DFT results

With a collision-limit estimate on ωB97M(2)//PBE0-D3(BJ), we obtain for the gas-phase reaction In(CH2Ph)Cl2 → InCl2 + CH2Ph (remark: not checked against measurements) a log10 of an upper bound on the high-pressure rate constant in s⁻¹ (200 °C) of -4.8, a log10 of an upper bound on the high-pressure rate constant in s⁻¹ (300 °C) of -0.6 and a log10 of an upper bound on the high-pressure rate constant in s⁻¹ (400 °C) of 2.4.

With HSE06, we obtain for C on Ge's site next to interstitial H in diamond-cubic Ge in Fd-3m (at the measured lattice, charge -1, C3v symmetry, local vibrational mode: the highest of 4, mainly a stretch of C-H) a harmonic wavenumber (64-site cell, one k-point) of 2905 cm-1.